We ran PBEsol on Cs2InAlBrCl5 (I4mm) and found that its highest zone-centre vibration of the computed cell is 326.3 cm⁻¹ and its energy of mixing from Cs2InAlBr6 and Cs2InAlCl6 in the Fm-3m structure is 1.228 meV/atom.
We ran PET-OMat-S (machine-learned potential) on SiC (Imm2) and found that its highest zone-centre vibration of the computed cell is 897.5 cm⁻¹ and its energy of mixing from Si and C in the I4/mmm structure is 51.56 meV/atom.
When Hg2SeS (P-4m2) is calculated with AM05, the highest zone-centre vibration of the computed cell is 247.5 cm⁻¹.
We ran r²SCAN on sulvanite-type copper tantalum sulfide and found that its highest zone-centre vibration of the computed cell is 420.3 cm⁻¹.
When BaSrTe2O6 (Pm) is calculated with PBEsol, the highest zone-centre vibration of the computed cell is 728.4 cm⁻¹, the shear modulus (Hill average) is 18.20 GPa, the Young's modulus (Hill average) is 48.83 GPa, the Poisson's ratio (Hill average) is 0.342, the longitudinal speed of sound in a polycrystal is 3.688 km/s and the transverse speed of sound in a polycrystal is 1.808 km/s.
When potassium niobate (Pm-3m) is calculated with PBE, the highest zone-centre vibration of the computed cell is 845.5 cm⁻¹.
We ran MACE-MPA-0 (machine-learned potential) on SiGe3O8 (P3) and found that its highest zone-centre vibration of the computed cell is 1092 cm⁻¹.
We ran PBE on NaLi3F4 (Pm-3m) and found that its highest zone-centre vibration of the computed cell is 442.0 cm⁻¹ and its energy of mixing from LiF and NaF in the Fm-3m structure is 64.60 meV/atom.
When SrHfBi4Sb2 (P-4m2) is calculated with PET-OMat-S (machine-learned potential), the highest zone-centre vibration of the computed cell is 105.2 cm⁻¹.
We ran PET-OMat-S (machine-learned potential) on Sn3GeHfSiN8 (Pm) and found that its highest zone-centre vibration of the computed cell is 906.4 cm⁻¹.
We ran PET-MAD-S 1.6 (machine-learned potential) on a two-dimensional crystal of zirconium diselenide and found that its highest zone-centre vibration of the computed cell is 253.9 cm⁻¹.
When ZnCd3Te4 (P-43m) is calculated with LDA, the highest zone-centre vibration of the computed cell is 173.3 cm⁻¹ and the energy of mixing from ZnTe and CdTe in the F-43m structure is 6.727 meV/atom.
When SnGe3S8 (I-42m) is calculated with r2SCAN+D3(BJ)-ATM, the highest zone-centre vibration of the computed cell is 447.7 cm⁻¹ and the energy of mixing from GeS2 and SnS2 in the P42/nmc structure is 5.949 meV/atom.
When In2SbAs (P-4m2) is calculated with PBEsol, the highest zone-centre vibration of the computed cell is 195.5 cm⁻¹ and the energy of mixing from InAs and InSb in the F-43m structure is 21.21 meV/atom.
When SiGeC4N8 (P-43m) is calculated with PET-OMAD-S (machine-learned potential), the highest zone-centre vibration of the computed cell is 2429 cm⁻¹.
When hexagonal Li3Sb (P63/mmc) is calculated with MACE-MPA-0+D3(BJ) (machine-learned potential), the highest zone-centre vibration of the computed cell is 426.9 cm⁻¹.
When ScGaO3 (R-3) is calculated with r2SCAN+rVV10, the highest zone-centre vibration of the computed cell is 683.9 cm⁻¹.
We ran MACE-MPA-0 (machine-learned potential) on Ta2GaAg5 (P-4m2) and found that its highest zone-centre vibration of the computed cell is 177.8 cm⁻¹.
When Zn2SnGeP4 (I-4) is calculated with LDA, the highest zone-centre vibration of the computed cell is 382.8 cm⁻¹ and the energy of mixing from ZnSnP2 and ZnGeP2 in the I-42d structure is 6.372 meV/atom.
We ran PBE on molybdenum(VI) oxide (P4/nmm) and found that its highest zone-centre vibration of the computed cell is 964.2 cm⁻¹.
We ran r²SCAN on MgZnF4 (I4_1md) and found that its highest zone-centre vibration of the computed cell is 524.5 cm⁻¹ and its energy of mixing from MgF2 and ZnF2 in the P42/mnm structure is 1.562 meV/atom.
We ran PET-OMat-S (machine-learned potential) on Hg4Te3S (P-43m) and found that its highest zone-centre vibration of the computed cell is 192.7 cm⁻¹ and its energy of mixing from HgTe and HgS in the F-43m structure is 15.68 meV/atom.
When BaCaSr2Zr4O12 (Imm2) is calculated with MACE-MPA-0 (machine-learned potential), the highest zone-centre vibration of the computed cell is 776.7 cm⁻¹.
When a sheet of AlGa3N4 is calculated with r²SCAN, the highest zone-centre vibration of the computed cell is 870.2 cm⁻¹.